[r²SCAN-D4/SMD//B3LYP-D4 with no outer waters and a literature proton hydration energy] the aqueous equilibrium [Cu(HO2)(H2O)4]⁺ ⇌ [Cu(HO2)(OH)(H2O)3] + H⁺, ligand, in any protonation state: peroxide (remark: the same calculation in ωB97M-V/SMD missed its lab check; the method's mean absolute error on like measurements is 4.0 log units): pK_a at 25 °C = 8.5
[r²SCAN-D4/SMD//B3LYP-D4 with no outer waters and a literature proton hydration energy] aqueous-phase conversion of [Ta(OH)4(H2O)2]⁺ to [TaO(OH)3(H2O)2] with release of H⁺ (remark: the same calculation in ωB97M-V/SMD missed its lab check; the method's mean absolute error on like measurements is 4.0 log units): pK_a at 25 °C = 3.3
[ωB97M-V/SMD//B3LYP-D4 with no outer waters and a literature proton hydration energy] [Ni(C6H4O2)(H2O)4] = [Ni(C6H4O2)(OH)(H2O)3]⁻ + H⁺ in aqueous solution, ligand, in any protonation state: catecholate (remark: this method missed its lab check; the method's mean absolute error on like measurements is 4.1 log units; a structure keeps a stray imaginary mode): pK_a at 25 °C = 13.8, standard Gibbs energy of reaction (ΔrG°) at 25 °C = 78.7 kJ/mol
[PBE0-D3(BJ)/SMD//B3LYP-D4 with 12 explicit outer waters] dissociation C9H7NO ⇌ C9H6NO⁻ + H⁺ in water, ligand, in any protonation state: 8-hydroxyquinolinate (remark: the method's mean absolute error on like measurements is 1.6 log units): pK_a at 25 °C = 6.5
[ωB97M-V/SMD//B3LYP-D4 with no outer waters and a literature proton hydration energy] [NiF2(H2O)4] = [NiF2(OH)(H2O)3]⁻ + H⁺ in aqueous solution (remark: this method missed its lab check; the method's mean absolute error on like measurements is 4.1 log units): pK_a at 25 °C = 14.1, standard Gibbs energy of reaction (ΔrG°) at 25 °C = 80.7 kJ/mol
[PBE0-D3(BJ)/SMD//B3LYP-D4 with 12 explicit outer waters] aqueous equilibrium [Ce(NH2OH)(H2O)7]³⁺ ⇌ [Ce(NH2O)(H2O)6]²⁺ + H2O + H⁺, ligand, in any protonation state: hydroxylamine (remark: the same calculation in ωB97M-V/SMD missed its lab check; the method's mean absolute error on like measurements is 2.2 log units): pK_a at 25 °C = 4.3
[ωB97M-V/SMD//B3LYP-D4 with 12 explicit outer waters] aqueous equilibrium C6H20N4²⁺ ⇌ C6H19N4⁺ + H⁺, ligand, in any protonation state: triethylenetetramine (remark: the method's mean absolute error on like measurements is 1.1 log units): pK_a at 25 °C = 7.2, standard Gibbs energy of reaction (ΔrG°) at 25 °C = 41.2 kJ/mol
[r²SCAN-D4/SMD//B3LYP-D4 with 12 explicit outer waters] the aqueous equilibrium [Ru(H2PO4)(H2O)5]²⁺ ⇌ [Ru(HPO4)(H2O)5]⁺ + H⁺, ligand, in any protonation state: phosphate (remark: the same calculation in ωB97M-V/SMD missed its lab check; the method's mean absolute error on like measurements is 2.6 log units): pK_a at 25 °C = -1.8
[ωB97M-V/SMD//B3LYP-D4 with 12 explicit outer waters] aqueous protolytic equilibrium [Cd(NH2OH)(H2O)5]²⁺ ⇄ [Cd(NH2OH)(OH)(H2O)4]⁺ + H⁺, ligand, in any protonation state: hydroxylamine (remark: this method missed its lab check; the method's mean absolute error on like measurements is 1.6 log units): pK_a at 25 °C = 8.3, standard Gibbs energy of reaction (ΔrG°) at 25 °C = 47.1 kJ/mol
[ωB97M-V/SMD//B3LYP-D4 with no outer waters and a literature proton hydration energy] formation of [Cu(NH3)3(OH)]⁺(aq) from [Cu(NH3)3(H2O)2]²⁺(aq) with release of H⁺ and H2O into solution (remark: this method missed its lab check; the method's mean absolute error on like measurements is 4.1 log units): pK_a at 25 °C = 6.8, standard Gibbs energy of reaction (ΔrG°) at 25 °C = 38.9 kJ/mol
[DLPNO-CCSD(T)/CBS//B3LYP-D4 plus ωB97M-V/SMD solvation with no outer waters and a literature proton hydration energy] [PbF2(H2O)] = [PbF2(OH)]⁻ + H⁺ in aqueous solution (remark: the same calculation in ωB97M-V/SMD missed its lab check; the method's mean absolute error on like measurements is 4.4 log units): pK_a at 25 °C = 12.1
[PBE0-D3(BJ)/SMD//B3LYP-D4 with 12 explicit outer waters] [Co(SO4)(H2O)5] = [Co(SO4)(OH)(H2O)4]⁻ + H⁺ in aqueous solution, ligand, in any protonation state: sulfate (remark: the same calculation in ωB97M-V/SMD missed its lab check; the method's mean absolute error on like measurements is 2.2 log units): pK_a at 25 °C = 7.8
[PBE0-D3(BJ)/SMD//B3LYP-D4 with 12 explicit outer waters] acid dissociation [Ce(HO2)2(H2O)5]⁺(aq) ⇌ [Ce(HO2)2(OH)(H2O)3](aq) + H2O + H⁺(aq), ligand, in any protonation state: peroxide (remark: the same calculation in ωB97M-V/SMD missed its lab check; the method's mean absolute error on like measurements is 2.2 log units): pK_a at 25 °C = 9.3
[PBE0-D3(BJ)/SMD//B3LYP-D4 with 12 explicit outer waters] reaction [Ge(H3SiO4)(OH)3] + H2O ⇌ [Ge(H3SiO4)(OH)4]⁻ + H⁺ in aqueous solution, ligand, in any protonation state: silicate (remark: the same calculation in ωB97M-V/SMD missed its lab check; the method's mean absolute error on like measurements is 2.2 log units): pK_a at 25 °C = 9.4
[ωB97M-V/C-PCM//B3LYP-D4 with no outer waters and a literature proton hydration energy] aqueous protolytic equilibrium [In(HO2)(H2O)5]²⁺ ⇄ [In(HO2)(OH)(H2O)4]⁺ + H⁺, ligand, in any protonation state: peroxide (remark: the same calculation in ωB97M-V/SMD missed its lab check): pK_a at 25 °C = -6.0
[LC-ωPBE-D3(BJ)/SMD//B3LYP-D4 with no outer waters and a literature proton hydration energy] the aqueous equilibrium [Cu(C2H7O7P2)(H2O)4]⁺ ⇌ [Cu(C2H6O7P2)(H2O)3] + H2O + H⁺, ligand, in any protonation state: 1-hydroxyethane-1,1-diphosphonate (remark: the same calculation in ωB97M-V/SMD missed its lab check; the method's mean absolute error on like measurements is 4.1 log units): pK_a at 25 °C = -4.1
[r²SCAN-D4/SMD//B3LYP-D4 with 12 explicit outer waters] aqueous-phase conversion of [La(OH)2(H2O)6]⁺ to [La(OH)3(H2O)5] with release of H⁺ (remark: the same calculation in ωB97M-V/SMD missed its lab check; the method's mean absolute error on like measurements is 2.6 log units): pK_a at 25 °C = 10.3
[r²SCAN-D4/SMD//B3LYP-D4 with 12 explicit outer waters] the aqueous equilibrium [Y(HO2)2(H2O)5]⁺ ⇌ [Y(HO2)2(OH)(H2O)3] + H2O + H⁺, ligand, in any protonation state: peroxide (remark: the same calculation in ωB97M-V/SMD missed its lab check; the method's mean absolute error on like measurements is 2.6 log units): pK_a at 25 °C = 5.8
[ωB97M-V/SMD//B3LYP-D4 with no outer waters and a literature proton hydration energy] the aqueous equilibrium [Ga(C4H4O6)(H2O)4]⁺ ⇌ [Ga(C4H3O6)(H2O)3] + H2O + H⁺, ligand, in any protonation state: L-tartrate (remark: this method missed its lab check; the method's mean absolute error on like measurements is 4.1 log units): pK_a at 25 °C = -1.8, standard Gibbs energy of reaction (ΔrG°) at 25 °C = -10.1 kJ/mol
[ωB97M-V/SMD//B3LYP-D4 with no outer waters and a literature proton hydration energy] the aqueous equilibrium [MoO3(H3SiO4)]⁻ ⇌ [MoO3(H2SiO4)]²⁻ + H⁺, ligand, in any protonation state: silicate (remark: this method missed its lab check; the method's mean absolute error on like measurements is 4.1 log units): pK_a at 25 °C = 13.1, standard Gibbs energy of reaction (ΔrG°) at 25 °C = 74.6 kJ/mol
[ωB97M-V/SMD//B3LYP-D4 with 12 explicit outer waters] the aqueous equilibrium [ZrCl3(OH)(H2O)2] ⇌ [ZrCl3(OH)2(H2O)]⁻ + H⁺ (remark: this method missed its lab check; the method's mean absolute error on like measurements is 1.6 log units): pK_a at 25 °C = 3.5, standard Gibbs energy of reaction (ΔrG°) at 25 °C = 20.2 kJ/mol
[ωB97M-V/SMD//B3LYP-D4 with no outer waters and a literature proton hydration energy] the aqueous equilibrium [Bi(OH)3] + H2O ⇌ [Bi(OH)4]⁻ + H⁺ (remark: this method missed its lab check; the method's mean absolute error on like measurements is 4.1 log units): pK_a at 25 °C = 16.0, standard Gibbs energy of reaction (ΔrG°) at 25 °C = 91.2 kJ/mol
[r²SCAN-D4/SMD//B3LYP-D4 with 12 explicit outer waters] aqueous protolytic equilibrium [Fe(C3H4N2)(H2O)5]²⁺ ⇄ [Fe(C3H4N2)(OH)(H2O)4]⁺ + H⁺, ligand, in any protonation state: pyrazole (remark: the same calculation in ωB97M-V/SMD missed its lab check; the method's mean absolute error on like measurements is 2.6 log units): pK_a at 25 °C = 3.6
[LC-ωPBE-D3(BJ)/SMD//B3LYP-D4 with no outer waters and a literature proton hydration energy] the aqueous equilibrium [Ga(C3H4N2)(H2O)5]³⁺ ⇌ [Ga(C3H4N2)(OH)(H2O)4]²⁺ + H⁺, ligand, in any protonation state: pyrazole (remark: the same calculation in ωB97M-V/SMD missed its lab check; the method's mean absolute error on like measurements is 4.1 log units): pK_a at 25 °C = -1.5
[LC-ωPBE-D3(BJ)/SMD//B3LYP-D4 with no outer waters and a literature proton hydration energy] aqueous protolytic equilibrium [Pd(C3H4N2)(H2O)3]²⁺ ⇄ [Pd(C3H4N2)(OH)(H2O)2]⁺ + H⁺, ligand, in any protonation state: pyrazole (remark: the same calculation in ωB97M-V/SMD missed its lab check; the method's mean absolute error on like measurements is 4.1 log units): pK_a at 25 °C = 1.0
[r²SCAN-D4/SMD//B3LYP-D4 with no outer waters and a literature proton hydration energy] aqueous equilibrium C2H6O7P2²⁻ ⇌ C2H5O7P2³⁻ + H⁺, ligand, in any protonation state: 1-hydroxyethane-1,1-diphosphonate (remark: the same calculation in ωB97M-V/SMD missed its lab check; the method's mean absolute error on like measurements is 3.4 log units): pK_a at 25 °C = 9.9
[PBE0-D3(BJ)/SMD//B3LYP-D4 with 12 explicit outer waters] acid dissociation [MoO2(OH)(H2O)3]⁺(aq) ⇌ [MoO2(OH)2(H2O)](aq) + H2O + H⁺(aq) (remark: the same calculation in ωB97M-V/SMD missed its lab check; the method's mean absolute error on like measurements is 2.2 log units): pK_a at 25 °C = 0.9
[LC-ωPBE-D3(BJ)/SMD//B3LYP-D4 with no outer waters and a literature proton hydration energy] formation of [In(C4H4O6)(H2O)4]⁺(aq) from [In(C4H5O6)(H2O)5]²⁺(aq) with release of H⁺ and H2O into solution, ligand, in any protonation state: L-tartrate (remark: the same calculation in ωB97M-V/SMD missed its lab check; the method's mean absolute error on like measurements is 4.1 log units): pK_a at 25 °C = -1.6
[ωB97M-V/SMD//B3LYP-D4 with no outer waters and a literature proton hydration energy] [Sb(H3SiO4)(OH)2(H2O)] = [Sb(H2SiO4)(OH)2(H2O)]⁻ + H⁺ in aqueous solution, ligand, in any protonation state: silicate (remark: this method missed its lab check; the method's mean absolute error on like measurements is 4.1 log units): pK_a at 25 °C = 11.0, standard Gibbs energy of reaction (ΔrG°) at 25 °C = 62.6 kJ/mol
[r²SCAN-D4/SMD//B3LYP-D4 with 12 explicit outer waters] loss of H⁺ from the C3H8NO2⁺ cation to give neutral C3H7NO2 in water, ligand, in any protonation state: β-alaninate (remark: the method's mean absolute error on like measurements is 2.0 log units): pK_a at 25 °C = 0.6
[r²SCAN-D4/SMD//B3LYP-D4 with no outer waters and a literature proton hydration energy] acid-base equilibrium Ag(C6H5N3)(H2O)3⁺ = Ag(C6H4N3)(H2O)⁰ + 2 H2O + H⁺ in aqueous medium, ligand, in any protonation state: benzotriazole (remark: the same calculation in ωB97M-V/SMD missed its lab check; the method's mean absolute error on like measurements is 4.0 log units; a structure keeps a stray imaginary mode): pK_a at 25 °C = 1.5
[ωB97M-V/C-PCM//B3LYP-D4 with no outer waters and a literature proton hydration energy] [MoCl(OH)3(H2O)2] = [MoCl(OH)4(H2O)]⁻ + H⁺ in aqueous solution (remark: the same calculation in ωB97M-V/SMD missed its lab check): pK_a at 25 °C = 5.0